Calculated properties

When the product complex of the gas-phase ligand exchange Pt(CH3)2(cod) + Al(C2H5)3 → Pt(C2H5)(CH3)(cod) + Al(C2H5)2(CH3) (singlet; cod: 1,5-cyclooctadiene) is calculated with ωB97X-D3(BJ), the separation of the aluminum and carbon atoms between which the reaction forms a bond is 1.98 Å and the Al-C Mayer bond order (bond formed by the reaction) is 1.12. When an In–Sn defect pair (In_{Hf}–Sn_{Hf}) in monoclinic hafnia (No. 14) (charge 0, spin 1/2, about C1 symmetry, nucleus: O with 3 Hf at 2.03 to 2.16 Å, 2.77 Å from the atom with the most spin) is calculated with DD-PBE0 on HSE06 geometries (remark: a lower, rearranged state exists), the ¹⁷O hyperfine coupling (Axx + Ayy + Azz)/3 is -7.91 MHz, the uniaxial hyperfine constant b of the oxygen-17 nucleus (A∥ = a + 2b) is -9.52 MHz, the ¹⁷O CQ is -1.26 MHz and the atomic spin population (Voronoi partitioning) is 0.054 electrons. When aqueous [PdBr(H2O)3]⁺ (square planar, singlet) is calculated with ωB97M-V/SMD//B3LYP-D4 with 12 explicit outer waters, the summed IAO partial charge of the outer waters is 0.48 e. When a N–N defect pair (N_{O}–N_{O}) in monoclinic zirconium dioxide (charge +3, spin 1/2, on the O site with 3 Zr at a mean 2.09 Å and the O site with 3 Zr at a mean 2.09 Å, about C1 symmetry, nucleus: O with 4 Zr at 2.05 to 2.34 Å, 3.64 Å from the atom with the most spin) is calculated with r2SCAN on HSE06 geometries (remark: in a test radical the isotropic part was over 25% off the all-electron value), the ¹⁷O hyperfine coupling (Axx + Ayy + Azz)/3 is -4.85 MHz and the uniaxial hyperfine constant b of the oxygen-17 nucleus (A∥ = a + 2b) is -2.06 MHz.